First-principles data

InO6SbZn2 [R3, no. 146] by r2SCAN => incompressibility 184 GPa
Ge13PSi17Zn [Pm, no. 6] by r2SCAN => mean Zn Bader volume 16.1 Å3, mean Ge Bader volume 22.7 Å3, mean Si Bader volume 19.9 Å3, mean P Bader volume 25.2 Å3
Ni2PdPt [P4/mmm] by r2SCAN => L* value 87, a* (CIELAB colour) 1, CIELAB yellow-blue coordinate b* 4, C*_ab 4
Sr2Sb2O5 [Pnma] by r2SCAN => electron DOS mass m_de 1.7 m_0, effective density of states for electrons at T = 300 K 5.8e+19 per cm³, energy separation to the next conduction band 0.00 eV, hole effective mass 0.93 m_0, density of states effective mass of holes 2.1 m_0, N_v at 300 K 7.6e+19 per cm³
Mg3Zn11 [Immm, no. 71] by r2SCAN => λ_dip (reflectance) 660 nm, R_min at the reflectivity dip 74 %
cubic Laves phase Mn2U by r2SCAN => ε″ (interband, 0.5 eV) 71, ε″ (interband, 0.75 eV) 56, ε″ (interband, 1 eV) 61, ε″ (interband, 1.25 eV) 54, ε″ (interband, 1.5 eV) 54, ε″ (interband, 2 eV) 28
Br5Cl2Cs3Ge2 [I4/mmm, no. 139] by r²SCAN+rVV10 shifted to the HSE06 gap => refractive index perpendicular to the c axis at 589 nm 2.95, n (E ∥ c, λ = 589 nm) 2.18
AsAu2BaBi [P2_1/m, no. 11] by r²SCAN+rVV10 => ρλ figure of merit along the worst transport axis 80.6 ×10⁻¹⁶ Ω m²
Ti3Ag [Pm-3n] by r2SCAN => plasma frequency ω_p 2.17 eV, root-mean-square Fermi velocity 1.66 ×10⁵ m/s, ρ_0 × λ 18.5 ×10⁻¹⁶ Ω m²
CuPdRhZn [F-43m, no. 216] by r2SCAN => ΔE_f -0.26 eV per atom
GeSb2Sc6Se3 [C2/m, no. 12] by r2SCAN => mean Sc Bader volume 11.8 Å3, mean Ge Bader volume 31.6 Å3, mean Sb Bader volume 36.0 Å3, mean Se Bader volume 31.0 Å3
Cs3RbCu2P2 [Pm] by r²SCAN+rVV10 => energy above the hull (EAH) 4 meV/atom, cohesive energy 2.73 eV per atom, crystal density 4.49 g/cm^3